Ge2SeTe, nanosheet, isotropic in-plane strain of +1.5% by rev-vdW-DF2 → ionization energy 4.69 eV
InGaS2, nanosheet, constrained to the InGaSe2 lattice by HSEsol (remark: doubtful) → ionization energy 6.78 eV
Mn2PAsS6, nanosheet by LDA (remark: doubtful) → ionization energy 5.15 eV
V2Se3Te, nanosheet by GGA-PBEsol (remark: doubtful) → ionization energy 5.15 eV
WMoS4, nanosheet by PW91 → ionization energy 5.89 eV
InGaSe2, nanosheet by PBE0@PBE (remark: doubtful) → ionization energy 6.87 eV
In2TeSe, nanosheet, isotropic in-plane strain of +2% by r²SCAN → ionization energy 5.45 eV
Pb2SSe, nanosheet by GGA-PBEsol (remark: doubtful) → ionization energy 4.40 eV
CrPCl, nanosheet by WC (remark: doubtful) → ionization energy 6.18 eV
BiOI (bismuthyl iodide), nanosheet, uniaxial strain of +3% parallel to the shortest primitive vector, no Poisson relaxation by GGA-PBE → ionization energy 6.23 eV
Bi4SSe3Te2, nanosheet by PBE0@PBE → ionization energy 6.35 eV
Hf2SSe3, nanosheet by GGA-PBEsol → ionization energy 5.62 eV